Formula; Symmetry; System; Functional; Remark; Result
ZrHfSe4; -; atomically thin sheet, +2% uniaxial strain along a shortest lattice vector; rVV10; -; direction-averaged hole mass mh (harmonic mean) 0.158 m0
WMoS2Te2; Cm; +1.5% biaxial strain in the (100) plane; DFT (LDA); -; "direction-averaged hole mass mh (harmonic mean) 1.192 m0; E_strain 5.435 meV atom⁻¹; average in-plane normal stress (+ tensile, − compressive) 2.799 GPa"
Sr3Si2As4; C2/c; -; PBEsol+D3; -; direction-averaged hole mass mh (harmonic mean) 0.360 m0
GaYMgO4; I4mm; -; DFT-PBE; doubtful; direction-averaged hole mass mh (harmonic mean) 1.443 m0
YLuO3; P3m1; +3% biaxial strain in the (0001) plane, other dimensions held; DFT-PBE; -; "direction-averaged hole mass mh (harmonic mean) 0.907 m0; E_strain 26.21 meV atom⁻¹; average in-plane normal stress (+ tensile, − compressive) 9.997 GPa"
SnGeSe2; Pmc21; +0.5% biaxial strain in the (001) plane; DFT (LDA); -; "direction-averaged hole mass mh (harmonic mean) 0.327 m0; E_strain 0.346 meV atom⁻¹; average in-plane normal stress (+ tensile, − compressive) 0.459 GPa"
HfGeO4 (hafnium germanate); P-421m; -; DFT-PBEsol; -; "direction-averaged hole mass mh (harmonic mean) 1.873 m0; Hill shear modulus 115.7 GPa; Hill Young's modulus EH 296.0 GPa; second-order elastic constant C11 288.8 GPa; second-order elastic constant C12 181.4 GPa"
α-mercurous molybdate; -; -; DFT (LDA); -; direction-averaged hole mass mh (harmonic mean) 0.522 m0
AlBN2; Pmma; -; DFT (LDA); -; direction-averaged hole mass mh (harmonic mean) 1.766 m0
Al2AsSb; P-4m2; -; PBE+D3(BJ); -; "direction-averaged hole mass mh (harmonic mean) 0.193 m0; Hill shear modulus 34.04 GPa; Hill Young's modulus EH 86.27 GPa; second-order elastic constant C11 114.4 GPa; second-order elastic constant C12 24.88 GPa"
YOI (yttrium oxyiodide); P4/nmm; on the lattice of BiOI; DFT (r2SCAN); -; direction-averaged hole mass mh (harmonic mean) 0.717 m0
GeSi4C5; P3m1; +1% biaxial strain in the (0001) plane; DFT-PBEsol; -; "direction-averaged hole mass mh (harmonic mean) 0.578 m0; E_strain 3.826 meV atom⁻¹; average in-plane normal stress (+ tensile, − compressive) 5.616 GPa"
VLiCs2O4; Cmc21; +2% biaxial strain in the (001) plane; DFT-PBEsol; doubtful; direction-averaged hole mass mh (harmonic mean) 7.744 m0
SnSe; -; sheet, -1% biaxial strain in its plane; PW91; -; "direction-averaged hole mass mh (harmonic mean) 0.117 m0; E_strain 1.940 meV atom⁻¹; mean normal membrane stress (tension positive) -0.565 N/m"
Zn2SeTe; P3m1; -; revPBE; -; direction-averaged hole mass mh (harmonic mean) 0.220 m0
HfGeSi2O8; Imm2; +1% biaxial strain in the (001) plane; GLLB-SC; -; direction-averaged hole mass mh (harmonic mean) 2.309 m0
Y3Si6N11; P4bm; at 4.5 GPa; DFT-PBE; -; direction-averaged hole mass mh (harmonic mean) 1.531 m0
gamma-silicon nitride; -; -; DFT-PBEsol; doubtful; direction-averaged hole mass mh (harmonic mean) 0.784 m0
AlGa2N3; P3m1; -; DFT-PBEsol; -; direction-averaged hole mass mh (harmonic mean) 0.468 m0
LuNbO4 (lutetium niobate); P-4m2; -; DFT-PBEsol; doubtful; direction-averaged hole mass mh (harmonic mean) 1.348 m0
CuNaClBr; R3m; -; DFT-PBE; doubtful; direction-averaged hole mass mh (harmonic mean) 1.281 m0
Ti3HfO8; C222; -; DFT-PBEsol; doubtful; direction-averaged hole mass mh (harmonic mean) 2.440 m0
tetragonal Ru2Ge3; -; +1.5% biaxial strain in the (001) plane; DFT (LDA); doubtful: the gap is so narrow that the bands may be inverted; direction-averaged hole mass mh (harmonic mean) 0.296 m0
CsCl-type CsAu; Pm-3m; at 4 GPa; DFT (LDA); -; direction-averaged hole mass mh (harmonic mean) 0.102 m0
Bi3SbSe6; R3m; -; DFT (r2SCAN); doubtful: the gap is so narrow that the bands may be inverted; direction-averaged hole mass mh (harmonic mean) 0.126 m0
Sc2BiLaO6; P-3m1; -; DFT-PBE; -; direction-averaged hole mass mh (harmonic mean) 1.507 m0
MgZn4S4Se; R3m; +1.2% biaxial strain in the (0001) plane; DFT-PBEsol; -; "direction-averaged hole mass mh (harmonic mean) 0.416 m0; E_strain 2.282 meV atom⁻¹; average in-plane normal stress (+ tensile, − compressive) 1.604 GPa"
TiAl2PbO6; P4/mmm; -; DFT (r2SCAN); -; direction-averaged hole mass mh (harmonic mean) 0.410 m0
Al4TeSeS2; P3m1; +2% uniaxial strain along [11-20]; DFT (LDA); doubtful: the gap is so narrow that the bands may be inverted; direction-averaged hole mass mh (harmonic mean) 0.299 m0
GaSc5YN7; Cm; -; mBJ; -; direction-averaged hole mass mh (harmonic mean) 0.526 m0
Bi2Te2S; -; atomically thin sheet, +3.6% uniaxial strain along a shortest lattice vector; DFT-PBE; -; "direction-averaged hole mass mh (harmonic mean) 0.253 m0; E_strain 6.890 meV atom⁻¹; σ2D (uniaxial, tensile positive) 1.992 N/m"
W2SSe3; P-3m1; -; GFN1-xTB (tight binding); -; direction-averaged hole mass mh (harmonic mean) 0.726 m0